Formula  System  Method  Remark  Q_Bader(Mn), q = +1 [e]  Q_Bader(Mn), q = 0 [e]
LiNbO3-type LiTaO₃  manganese on the tantalum site  DFT (r2SCAN)  this charge state isn't settled  2.12  2.09